Calculated properties

| Compound | Symmetry | Case | Method | Remark | Result |
|---|---|---|---|---|---|
| Pd$_2$Te$_3$ | R$\bar{3}$m | - | HSE | - | density of states N(E) averaged over approximately E$_F$ ± 0.2 eV 0.313 states/eV per atom |
| Co$_2$CsP$_2$ (100) | I4/mmm | 5.5 Å thick film | LDA | doubtful | density of states N(E) averaged over approximately E$_F$ ± 0.2 eV 0.977 states/eV per atom |
| BaCu2Si | P63/mmc | (10-10) surface, 3.6 Å film | HSE | doubtful | density of states N(E) averaged over approximately E$_F$ ± 0.2 eV 0.298 states/eV per atom |
| In$_2$Pd$_5$Ge (100) | Pbam | 8.4 Å thick film | r2SCAN+SOC | - | density of states N(E) averaged over approximately E$_F$ ± 0.2 eV 0.370 states/eV per atom |
| MoP | - | (110) film, thickness ≈ 8 Å, N substituted for the outermost P | r²SCAN | - | density of states N(E) averaged over approximately E$_F$ ± 0.2 eV 0.694 states/eV per atom |
| MoWTa | Fmm2 | - | rev-vdW-DF2 | - | density of states N(E) averaged over approximately E$_F$ ± 0.2 eV 0.495 states/eV per atom; ⟨v$_F$⟩ 7.447 10⁵ m/s |
| Nb$_2$Ta | I4/mmm | - | rev-vdW-DF2 | - | density of states N(E) averaged over approximately E$_F$ ± 0.2 eV 1.471 states/eV per atom; ⟨v$_F$⟩ 4.582 10⁵ m/s |
| Mo$_2$VB$_2$ (101) | P4/mbm | 5.5 Å thick film | GGA-PBEsol | - | density of states N(E) averaged over approximately E$_F$ ± 0.2 eV 0.582 states/eV per atom |
| Al$_5$PdCo$_4$ (101) | P4/mmm | 5.5 Å thick film | GGA-PBEsol | - | density of states N(E) averaged over approximately E$_F$ ± 0.2 eV 0.787 states/eV per atom; spin polarization around the Fermi energy -37.99 %; largest atomic spin magnetic moment 1.363 μ_B |
| Cu3In | P63/mmc | (0001) surface, 10.7 Å film | HSE | - | density of states N(E) averaged over approximately E$_F$ ± 0.2 eV 0.287 states/eV per atom |
| Ni3In2 | P63/mmc | (10-11) surface, 8.5 Å film | GGA-PBEsol | - | density of states N(E) averaged over approximately E$_F$ ± 0.2 eV 0.618 states/eV per atom |
| Ir$_4$RuY$_5$ (101) | P4/mmm | 13.3 Å thick film | GAM | doubtful | density of states N(E) averaged over approximately E$_F$ ± 0.2 eV 0.526 states/eV per atom |
| Cu$_7$Ag | - | (100) film, thickness ≈ 7 Å, Rh substituted for the outermost Ag | mBEEF | - | density of states N(E) averaged over approximately E$_F$ ± 0.2 eV 0.340 states/eV per atom |
| Lu$_2$MgGe$_2$ (100) | P4/mbm | 7.1 Å thick film | optB88-vdW | doubtful | density of states N(E) averaged over approximately E$_F$ ± 0.2 eV 0.401 states/eV per atom |
| MnCu2Zn6 | C2/m | (010) surface, 7.6 Å film | vdW-DF-cx | not the ground state; doubtful | density of states N(E) averaged over approximately E$_F$ ± 0.2 eV 0.450 states/eV per atom; spin polarization around the Fermi energy -39.81 % |
| Ta4WC5 | I4/mmm | - | GGA-PBEsol | - | density of states N(E) averaged over approximately E$_F$ ± 0.2 eV 0.356 states/eV per atom; Hill shear modulus 215.4 GPa; aggregate Young's modulus Y (VRH) 537.1 GPa; elastic stiffness c11 617.1 GPa; elastic stiffness c12 294.9 GPa; elastic stiffness c13 146.7 GPa |
| kotulskite (PdTe) | P6$_3$/mmc | - | GGA-PBEsol | - | density of states N(E) averaged over approximately E$_F$ ± 0.2 eV 0.507 states/eV per atom; ⟨v$_F$⟩ 5.900 10⁵ m/s |
| V$_5$Si (010) | Cmmm | 12.2 Å thick film | optB88-vdW | - | density of states N(E) averaged over approximately E$_F$ ± 0.2 eV 1.244 states/eV per atom |
| Ni$_3$P | - | (001) film, thickness ≈ 10 Å, Pt substituted for the outermost Ni | TM | - | density of states N(E) averaged over approximately E$_F$ ± 0.2 eV 0.491 states/eV per atom |
| VScO$_3$ (11$\bar{2}$0) | R$\bar{3}$ | 7.7 Å thick film | GGA-PBEsol | - | density of states N(E) averaged over approximately E$_F$ ± 0.2 eV 0.420 states/eV per atom; spin polarization around the Fermi energy 98.97 %; largest atomic spin magnetic moment 1.704 μ_B |
| NbTi$_2$Ge$_2$ (100) | P4/mbm | 6.8 Å thick film | LDA | - | density of states N(E) averaged over approximately E$_F$ ± 0.2 eV 1.105 states/eV per atom |
| CaTiSb2 | R3m | (11-20) surface, 6.0 Å film | GGA-PBEsol | - | density of states N(E) averaged over approximately E$_F$ ± 0.2 eV 0.621 states/eV per atom |
| PtB | I4/mmm | (100) surface, 5.7 Å film | r2SCAN+D3(BJ)-ATM+SOC | doubtful | density of states N(E) averaged over approximately E$_F$ ± 0.2 eV 0.265 states/eV per atom |
| ZnCoIr$_2$ (100) | I$\bar{4}$m2 | 3.7 Å thick film | PBEsol+SOC | - | density of states N(E) averaged over approximately E$_F$ ± 0.2 eV 0.949 states/eV per atom; largest atomic spin magnetic moment 1.316 μ_B; maximum absolute site-resolved orbital moment m$_{orb}$ 0.089 μ_B |
| MgAgCuIn | F-43m | (110) surface, 9.2 Å film | HSE | doubtful | density of states N(E) averaged over approximately E$_F$ ± 0.2 eV 0.285 states/eV per atom |
| Mo$_9$W (101) | P4/mmm | 9.2 Å thick film | GGA-PBEsol | doubtful | density of states N(E) averaged over approximately E$_F$ ± 0.2 eV 0.799 states/eV per atom |
| Sr2MgZn | P4/mmm | (110) surface, 11.0 Å film | LDA | doubtful | density of states N(E) averaged over approximately E$_F$ ± 0.2 eV 0.971 states/eV per atom |
| Sc$_3$GeS$_2$ | - | (001) film, t$_{film}$ ≈ 11 Å, surface ∥ parent {110}_cubic | GGA-PBEsol | - | density of states N(E) averaged over approximately E$_F$ ± 0.2 eV 0.396 states/eV per atom |
| RaN$_2$ | C2/c | - | rMS-RPBEl | - | density of states N(E) averaged over approximately E$_F$ ± 0.2 eV 0.578 states/eV per atom |
| W$_5$V$_2$ | - | (001) film, around 14 Å thick, {310} surface in the parent cubic setting, substitutional Ta on the outermost W sites | GGA-PBEsol | - | density of states N(E) averaged over approximately E$_F$ ± 0.2 eV 0.758 states/eV per atom |
| Ir$_2$NbTiY (100) | I$\bar{4}$m2 | 6.5 Å thick film | MS-PBEl | - | density of states N(E) averaged over approximately E$_F$ ± 0.2 eV 1.027 states/eV per atom |
| Ti2NbZn | I4/mmm | (100) surface, 5.9 Å film | LDA (VWN) | - | density of states N(E) averaged over approximately E$_F$ ± 0.2 eV 1.435 states/eV per atom |